At the r2SCAN level, Au_Ni substitutional defect in amorphous Ni50Zr50 (unweighted average over sites) (remark: this method missed its lab check; a learned potential made the glass; only 1 site gave a value; sites were chosen for an easy hop of the host's atom) shows an activation energy of the vacancy hop relative to that of Ni itself (difference in barriers minus vacancy binding) of -0.09 eV.
At the RPBE on r2SCAN geometries level, Mo_Ni substitutional defect in amorphous Ni60Nb40 (unweighted average over sites) (remark: the same calculation in r2SCAN missed its lab check; a learned potential made the glass; only 1 site gave a value; sites were chosen for an easy hop of the host's atom) shows an activation energy of the vacancy hop relative to that of Ni itself (difference in barriers minus vacancy binding) of -0.09 eV.